When a neutral Ge vacancy (site 4 of 6) in monoclinic SnGe₆Se₃Te₄ in Cm (pure-element reservoirs, 42-atom supercell) is calculated with r2SCAN+rVV10 (remark: doubtful: it includes the strain energy of another functional's geometry), the E_f is 0.58 eV. We ran DFT-PBEsol on a neutral Hf vacancy (site 1 of 2) in trigonal TaHfVC₃ in P3m1 (pure-element reservoirs, 48-atom supercell) and found that its E_f is 6.53 eV. We ran r2SCAN+SOC on a neutral vanadium vacancy (site 5 of 6) in orthorhombic ordered V₇W₀.₅Mo₀.₅ in Cmmm (pure-element reservoirs, 32-atom supercell) and found that its E_f is 3.15 eV. We ran hybrid DFT (HSE06) on a neutral Ni vacancy (13-fold site) in trigonal Ni₆BSi₂ in P31m (pure-element reservoirs, 27-atom supercell) (remark: doubtful: it includes the strain energy of another functional's geometry) and found that its E_f is 1.22 eV. We ran PET-OMAD-S (machine-learned potential) on a neutral S-on-Se antisite defect in monoclinic Ga₂Na₂O₂SSe in Pm (pure-element reservoirs, 32-atom supercell) and found that its E_f is -0.36 eV. We ran GAM on a neutral Pd vacancy (site 1 of 5) in tetragonal Pd₁₂Sc₃Sb in P4/mmm (pure-element reservoirs, 32-atom supercell) (remark: doubtful: it includes the strain energy of another functional's geometry) and found that its E_f is 2.08 eV. We ran hybrid DFT (HSE06) on a neutral Ba vacancy in monoclinic Pt₇SrBa₂B₂ in C2/m (pure-element reservoirs, 36-atom supercell) (remark: doubtful: it includes the strain energy of another functional's geometry) and found that its E_f is 1.91 eV. We ran DFT-PBEsol on a neutral Au vacancy in tetragonal AuPdPt₄ in P4/mmm (pure-element reservoirs, 24-atom supercell) and found that its E_f is 1.04 eV. We ran PET-OMat-S (machine-learned potential) on a neutral Sc vacancy (site 2 of 5) in rhombohedral ordered YSc₂.₅In₀.₅N₄ in R3m (pure-element reservoirs, 48-atom supercell) and found that its E_f is 8.91 eV. When a neutral Sr vacancy in tetragonal Pd₂Ca₂Sr in P4/mbm (pure-element reservoirs, 30-atom supercell) is calculated with SevenNet-l3i5 (machine-learned potential), the E_f is 0.87 eV. When a neutral Tl vacancy (site 2 of 2) in FrTl2In in P21/m (32-atom cell, from the pure elements) is calculated with DFT-PBEsol, the E_f is 0.41 eV. We ran DFT-PBEsol on a neutral Ge vacancy (site 1 of 7) in rhombohedral ordered Sn₀.₅Ge₀.₅ in R3m (Sn-rich environment, 42 atoms per supercell) and found that its E_f is 1.78 eV. We ran MACE-MPA-0 (machine-learned potential) on a neutral Ni vacancy (site 2 of 3) in tetragonal Ni₆Sb in P4/mmm (Sb-rich environment, 28 atoms per supercell) and found that its E_f is 1.63 eV. When a neutral Pt vacancy (8-fold site) in tetragonal Pt₃ZrCa₂Ge₄ in P-4m2 (pure-element reservoirs, 30-atom supercell) is calculated with DFT (r2SCAN), the E_f is 2.72 eV. When a neutral Ga vacancy in cubic GaFeMn₆N₂ in Fm-3m (pure-element reservoirs, 40-atom supercell) is calculated with DFT-PBEsol (remark: doubtful), the E_f is 3.25 eV. We ran DFT (r2SCAN) on a neutral Sb vacancy (next to 6 Ba and 1 Y) in monoclinic YBa₃Sb₃ in C2/c (pure-element reservoirs, 28-atom supercell) and found that its E_f is 3.53 eV. We ran DFT (LDA) on a neutral O interstitial in CaZrTi2O7 in C2 (33-atom cell, from the pure elements) (remark: doubtful: it includes the strain energy of another functional's geometry) and found that its E_f is 0.22 eV. We ran AM05 on a neutral Au vacancy (site 3 of 3) in orthorhombic AgAu₃Cs₄ in Pmm2 (pure-element reservoirs, 32-atom supercell) (remark: doubtful: it includes the strain energy of another functional's geometry) and found that its E_f is 0.43 eV. We ran hybrid DFT (HSE06) on a neutral In-on-Sn antisite defect (site 2 of 3) in tetragonal Sn₄Rh₃InSr₂ in P-4m2 (pure-element reservoirs, 30-atom supercell) (remark: doubtful: it includes the strain energy of another functional's geometry) and found that its E_f is 0.32 eV. We ran SevenNet-l3i5+D3(BJ) (machine-learned potential) on a neutral Bi-on-Hf antisite in Hf2Pt2InBi in I-42d (24-atom cell, from the pure elements) and found that its E_f is 2.47 eV. We ran PET-MAD-S 1.6 (machine-learned potential) on a neutral Sn vacancy in CaLa2SnN in P4/mmm (30-atom cell, from the pure elements) and found that its E_f is 3.87 eV. When a neutral Al-on-Ag antisite in NiAgCu4Al2 in R3m (32-atom cell, from the pure elements) is calculated with OFR2 (remark: doubtful: it includes the strain energy of another functional's geometry), the E_f is -0.61 eV. When a neutral Al vacancy (site 1 of 5) in Al5As2Sb3 in R3m (40-atom cell, from the pure elements) is calculated with AM05 (remark: doubtful: it includes the strain energy of another functional's geometry), the E_f is 2.09 eV. We ran vdW-DF-C09 on a neutral Mg vacancy (10-fold site) in hexagonal Bi₂AuMg₆ in P-62m (pure-element reservoirs, 27-atom supercell) (remark: doubtful: it includes the strain energy of another functional's geometry) and found that its E_f is 1.46 eV.